{"compound": "LiHf5", "space_group": "P-62m", "method": "SevenNet-0 (machine-learned potential)", "frequency of the lowest Γ-point optical mode (negative values denote imaginary frequencies) [cm-1]": 47.79}
{"compound": "SnGeC₁₄", "space_group": "Amm2", "method": "SevenNet-0 (machine-learned potential)", "incompressibility [GPa]": 331}
{"compound": "Co₂MnGe", "space_group": "Fm3̄m", "method": "DFT-PBE", "magnetization M [μB per atom]": 1.25, "measured": "saturation moment per atom = 1.28 μB"}
{"compound": "Li₅Cl₄Br", "space_group": "Immm", "system": "P = 5 GPa", "method": "PBE0@PBE", "theoretical band gap [eV]": 7.98}
{"compound": "Cd₅PbS₆", "space_group": "Cm", "system": "with the lattice vectors of Cd₅HgS₆", "method": "GLLB-SC", "average electron effective mass [m_0]": 0.32}
{"compound": "VNb₃S₄Se₄", "space_group": "P3̄m1", "system": "-2% equibiaxial strain in (0001)", "method": "PBE+D3(BJ)", "density of states N(E) averaged over approximately E_F ± 0.4 eV [states/eV per atom]": 0.518, "spin polarisation in the vicinity of the Fermi level [%]": 0.51, "E(ε) − E(0) [meV/atom]": 9.145, "half-trace of the in-plane stress tensor (compression negative) [GPa]": -3.822}
{"compound": "Sr₃PbTi₂O₉", "space_group": "P3̄m1", "method": "DFT (LDA)", "remark": "doubtful", "average electron effective mass [m_0]": 0.56}
{"compound": "InBPAs", "space_group": "R3m", "method": "PET-OMat-S+D3(BJ) (machine-learned potential)", "elastic constant C44 [GPa]": 40.94, "Poisson's ratio (Voigt–Reuss–Hill average)": 0.262, "H_V (empirical estimate) [GPa]": 6.581, "longitudinal wave speed c_L in a polycrystal [km s⁻¹]": 5.202, "transverse acoustic velocity v_T in polycrystalline form [km s⁻¹]": 2.955, "elastic Debye temperature θ_D [K]": 364.9}